[DD-RSH-CAM] wurtzite GaN (P63mc), Bi on Ga's site: d_min(Bi–N), q = +2 = 2.07 Å, Δr(Bi) from the lattice site, q = +2 = 0.01 Å, d_min(Bi–N), q = +1 = 2.15 Å, Δr(Bi) from the lattice site, q = +1 = 0.02 Å, d_min(Bi–N), q = 0 = 2.22 Å, Δr(Bi) from the lattice site, q = 0 = 0.06 Å
[HSE06 hybrid DFT] α-Si3N4 (P31c), Bi on Si's site, on the 6c site with 4 N neighbours at a mean 1.74 Å: d_min(Bi–N), q = -5 = 2.41 Å, Δr(Bi) from the lattice site, q = -5 = 1.97 Å